When the complex formed by Ba at the Hf position and Ba at the Hf position in monoclinic HfO₂ (charge -1, spin 1/2, about C1 symmetry, nucleus: Ba with 9 O at 2.35 to 3.32 Å, part of the defect, 2.57 Å from the atom with the most spin) is calculated with HSE06 (remark: this charge is never the stable one; the isotropic part lacks core polarization), the principal ¹³⁷Ba hyperfine value (smallest in size) is -9.31 MHz, the principal ¹³⁷Ba hyperfine value (middle in size) is -9.68 MHz and the principal ¹³⁷Ba hyperfine value (largest in size) is -10.0 MHz.